Calculated properties

- silicon-rich hydrogenated amorphous silicon nitride (SiN:H) with 13% H (modelled as Si52N56H16), reaction Si-N + HCl → Si-Cl + H-N of one molecule with one Si-N bond, at one 1.76 Å bond picked for a low product, with the attacked Si bonded to 1 H, 2 N and 1 Si, and the leaving N to 3 Si at angles of 119° and 125° to the bond: PBE0-D3(BJ) on r2SCAN+rVV10 geometries (remark: not checked against measurements; the glass is a bond-switching model) energy of the molecule beside the bond before it reacts (relative to the free gas and the empty glass) -0.43 eV
- fluorosilicate glass (SiOF) with 7% F (modelled as Si36F8O68), reaction Si-O + HBr → Si-Br + H-O of one molecule with one Si-O bond, at one 1.59 Å bond picked as typical, with the attacked Si bonded to 1 F and 3 O, and the leaving O to 2 Si at an angle of 153° to the bond: PBE0-D3(BJ) on r2SCAN+rVV10 geometries (remark: not checked against measurements; the glass is a bond-switching model) energy of the molecule beside the bond before it reacts (relative to the free gas and the empty glass) -0.20 eV
- organosilicate glass (SiCOH) with one methyl group to each Si (modelled as Si22C22O33H66), reaction Si-CH3 + CH3OH → Si-OCH3 + CH4 of one molecule with one Si-CH3 bond, at one 1.85 Å bond picked for a low transition state, with the attacked Si bonded to 2 O and 2 C, and the leaving C to 3 H and 1 Si at angles of 111°, 111° and 112° to the bond: r2SCAN+rVV10 (remark: not checked against measurements; the glass is a bond-switching model) energy of the molecule beside the bond before it reacts (relative to the free gas and the empty glass) -0.40 eV
- glassy phosphosilicate network of composition Si32P4O74 with 0.125 P atoms per Si, reaction P-O + CH3OH → P-OCH3 + H-O of one molecule with one P-O bond, for one 1.56 Å bond taken as typical, with O (linking 1 P and 1 Si at 124°) displaced from the attacked P (4-fold coordinated by O): r2SCAN on r2SCAN+rVV10 geometries (remark: not checked against measurements; the glass is a bond-switching model) energy of the molecule beside the bond before it reacts (relative to the free gas and the empty glass) 0.36 eV
- amorphous SiBCN network in which 8% of the atoms are hydrogen (simulation cell Si28B24N54C8H10), reaction Si-N + CH3OH → Si-OCH3 + H-N of one molecule with one Si-N bond, bond selected as typical, Si–N distance 1.79 Å, first shell of 4 N for the attacked Si and 3 Si for the leaving N, Si–N–Si angles involving the bond 114°, 132°: rev-vdW-DF2 on r2SCAN+rVV10 geometries (remark: not checked against measurements; the glass is a bond-switching model; this glass's gap and easiest reactions may be those of defects) energy of the molecule beside the bond before it reacts (relative to the free gas and the empty glass) -0.64 eV
- non-crystalline La2Si2O7, reaction La-O + H2S → La-SH + H-O of one molecule with one La-O bond, for a single typical 2.43 Å bond, target La 6-fold coordinated by O, leaving O attached to 1 Si and 2 La at 116° and 136° to the bond: r2SCAN on r2SCAN+rVV10 geometries (remark: not checked against measurements; a learned potential made the glass; other bonds change too; the search is unsure in glasses with a metal) energy of the molecule beside the bond before it reacts (relative to the free gas and the empty glass) 1.18 eV
- non-crystalline Zn2SiO4, reaction Si-O + NH3 → Si-NH2 + H-O of one molecule with one Si-O bond, one scissile bond (1.6 Å, chosen for a low TS), attacked Si center bound to 4 O, leaving-group O to 1 Si and 1 Zn at 109° to the scissile bond: r2SCAN on r2SCAN+rVV10 geometries (remark: not checked against measurements; a learned potential made the glass; other bonds change too; the search is unsure in glasses with a metal; includes a lasting rearrangement of the glass) energy of the molecule beside the bond before it reacts (relative to the free gas and the empty glass) -0.54 eV
- amorphous SiO_x (x = 1.75) in a supercell of composition Si40O70, reaction Si-O + HBr → Si-Br + H-O of one molecule with one Si-O bond, one site picked for a low-lying product, d(Si–O) = 1.64 Å, ∠Si–O–Si = 128°, attacked Si bound to 4 O, leaving O to 2 Si: r2SCAN on r2SCAN+rVV10 geometries (remark: not checked against measurements; the glass is a bond-switching model) energy of the molecule beside the bond before it reacts (relative to the free gas and the empty glass) 0.19 eV
- amorphous Zr2Al2O7, reaction Al-O + H2 → Al-H + H-O of one molecule with one Al-O bond, at one 1.81 Å bond picked for a low product, with the attacked Al bonded to 5 O, and the leaving O to 2 Al and 1 Zr at angles of 104° and 136° to the bond: PBE0-D3(BJ) on r2SCAN+rVV10 geometries (remark: not checked against measurements; a learned potential made the glass; the search is unsure in glasses with a metal) energy of the molecule beside the bond before it reacts (relative to the free gas and the empty glass) 0.79 eV
- non-crystalline LaAlO3, reaction Al-O + H2O → Al-OH + H-O of one molecule with one Al-O bond, at one 1.71 Å bond of the attacked AlO4 unit, selected for low transition-state energy, the leaving O bound to 1 Al and 2 La at 128° and 130° from the bond: rev-vdW-DF2 on r2SCAN+rVV10 geometries (remark: not checked against measurements; a learned potential made the glass; other bonds change too; the search is unsure in glasses with a metal; includes a lasting rearrangement of the glass) energy of the molecule beside the bond before it reacts (relative to the free gas and the empty glass) -0.07 eV
- amorphous SiO2 (low density), reaction Si-O + NH3 → Si-NH2 + H-O of one molecule with one Si-O bond, breaking one 1.63 Å bond, chosen for its low saddle-point energy, between an attacked Si with 4 O ligands and a leaving O linking 2 Si at an angle of 125°: r2SCAN on r2SCAN+rVV10 geometries (remark: not checked against measurements; the glass is a bond-switching model) energy of the molecule beside the bond before it reacts (relative to the free gas and the empty glass) -0.65 eV
- non-crystalline GeS2, reaction S-S + NH3 → S-NH2 + H-S of one molecule with one S-S bond, at one 2.05 Å bond picked for a low transition state and for a low product, with the attacked S bonded to 1 S and 1 Ge, and the leaving S to 1 S and 1 Ge at an angle of 104° to the bond: r2SCAN+rVV10 (remark: not checked against measurements; a learned potential made the glass; other bonds change too) energy of the molecule beside the bond before it reacts (relative to the free gas and the empty glass) -1.58 eV
- a-Si:H (10% H, H12Si108 cell), reaction Si-H + CH3OH → Si-OCH3 + H2 of one molecule with one Si-H bond, for a typical Si–H bond of 1.5 Å, d(Si–H) = 1.50 Å and d(Si–Si) = 2.33, 2.35, 2.48 Å at the attacked Si, departing H coordinated to 1 Si: rev-vdW-DF2 on r2SCAN+rVV10 geometries (remark: not checked against measurements; a learned potential made the glass; some cells of the glass have a lower form) energy of the molecule beside the bond before it reacts (relative to the free gas and the empty glass) -0.14 eV
- borosilicate glass with an atomic ratio B:Si = 4:15 (modeled as Si30B8O72), reaction Si-O + H2 → Si-H + H-O of one molecule with one Si-O bond, attack at Si in 4-fold O coordination, leaving O attached to 1 B and 1 Si with a bond angle of 136°, at one 1.62 Å bond selected for a low-energy TS: rev-vdW-DF2 on r2SCAN+rVV10 geometries (remark: not checked against measurements; the glass is a bond-switching model) energy of the molecule beside the bond before it reacts (relative to the free gas and the empty glass) -0.14 eV
- a-SiC:H (42 at.% H, Si40C44H60), reaction Si-C + HCl → Si-Cl + H-C of one molecule with one Si-C bond, for cleavage of one typical Si–C bond of length 1.88 Å, Si center bound to 4 C, departing C bound to 2 H and 2 Si, angles at C of 107°, 108° and 111° to the bond: r2SCAN+rVV10 (remark: not checked against measurements; the glass is a bond-switching model) energy of the molecule beside the bond before it reacts (relative to the free gas and the empty glass) -0.33 eV
- borophosphosilicate glass (Si28B6P4O75, B:P:Si = 3:2:14), reaction B-O + HBr → B-Br + H-O of one molecule with one B-O bond, for one 1.35 Å bond taken as typical, with O (linking 1 B and 1 Si at 142°) displaced from the attacked B (3-fold coordinated by O): PBE0-D3(BJ) on r2SCAN+rVV10 geometries (remark: not checked against measurements; the glass is a bond-switching model) energy of the molecule beside the bond before it reacts (relative to the free gas and the empty glass) -0.06 eV
- amorphous Hf2Si2O5N2, reaction Hf-N + H2 → Hf-H + H-N of one molecule with one Hf-N bond, at one 2.22 Å bond picked as typical, with the attacked Hf bonded to 3 O and 4 N, and the leaving N to 4 Hf at angles of 94°, 112° and 113° to the bond: PBE0-D3(BJ) on r2SCAN+rVV10 geometries (remark: not checked against measurements; a learned potential made the glass; the search is unsure in glasses with a metal; includes a lasting rearrangement of the glass) energy of the molecule beside the bond before it reacts (relative to the free gas and the empty glass) -0.31 eV
- bridged organosilica glass (SiCOH) with 25% CH2 and 75% O bridges (simulated as Si32C16O48H32), reaction Si-C + CH3OH → Si-OCH3 + H-C of one molecule with one Si-C bond, scissile bond of 1.84 Å chosen to give a low-energy product, attacked Si center bearing 3 O and 1 C, departing C bearing 2 H and 2 Si, angled 106°, 111° and 117° from that bond: r2SCAN on r2SCAN+rVV10 geometries (remark: not checked against measurements; the glass is a bond-switching model) energy of the molecule beside the bond before it reacts (relative to the free gas and the empty glass) -0.36 eV
- amorphous SiO2 with one OH group per six Si atoms (Si36O75H6 model), reaction Si-OH + H2S → Si-SH + H2O of one molecule with one Si-OH bond, attack at Si in 4-fold O coordination, leaving O attached to 1 H and 1 Si with a bond angle of 125°, at one 1.61 Å bond selected for a low-energy TS: PBE0-D3(BJ) on r2SCAN+rVV10 geometries (remark: not checked against measurements; the glass is a bond-switching model) energy of the molecule beside the bond before it reacts (relative to the free gas and the empty glass) -0.43 eV
- non-crystalline SnO2, reaction Sn-O + H2O → Sn-OH + H-O of one molecule with one Sn-O bond, breaking one 2.05 Å bond, chosen for its low saddle-point energy, between an attacked Sn with 5 O ligands and a leaving O linking 3 Sn at 106° and 126° to the bond: r2SCAN+rVV10 (remark: not checked against measurements; a learned potential made the glass; other bonds change too; the search is unsure in glasses with a metal) energy of the molecule beside the bond before it reacts (relative to the free gas and the empty glass) -0.81 eV
- a-SiCN:H with 21 at.% H (modeled as Si46N32C26H28), reaction Si-C + H2 → Si-H + H-C of one molecule with one Si-C bond, one bond chosen for a low TS, 2.09 Å long, coordination 2 N + 2 C at the attacked Si and 1 H + 3 Si at the leaving C, angles to the bond at that C 101°, 111°, 129°: r2SCAN on r2SCAN+rVV10 geometries (remark: not checked against measurements; the glass is a bond-switching model; this glass's gap and easiest reactions may be those of defects) energy of the molecule beside the bond before it reacts (relative to the free gas and the empty glass) 0.89 eV
- non-crystalline As2Se3, reaction Se-Se + H2O → Se-OH + H-Se of one molecule with one Se-Se bond, at a representative 2.31 Å bond whose attacked Se binds 1 Se and 1 As and whose leaving Se binds 1 Se and 1 As at 103° to the bond: rev-vdW-DF2 on r2SCAN+rVV10 geometries (remark: not checked against measurements; a learned potential made the glass) energy of the molecule beside the bond before it reacts (relative to the free gas and the empty glass) -0.49 eV
- non-crystalline InGaZnO4, reaction Ga-O + CH3OH → Ga-OCH3 + H-O of one molecule with one Ga-O bond, at one 1.91 Å bond of the attacked GaO5 unit, selected for low transition-state energy, the leaving O bound to 2 Ga and 1 In at 104° and 105° from the bond: r2SCAN+rVV10 (remark: not checked against measurements; a learned potential made the glass; other bonds change too; the search is unsure in glasses with a metal) energy of the molecule beside the bond before it reacts (relative to the free gas and the empty glass) 0.36 eV
- non-crystalline Si4O5N2, reaction Si-N + HCl → Si-Cl + H-N of one molecule with one Si-N bond, breaking one 1.62 Å bond, chosen for its low saddle-point energy, between an attacked Si with 4 N ligands and a leaving N linking 2 Si at an angle of 142°: rev-vdW-DF2 on r2SCAN+rVV10 geometries (remark: not checked against measurements; a learned potential made the glass) energy of the molecule beside the bond before it reacts (relative to the free gas and the empty glass) -0.40 eV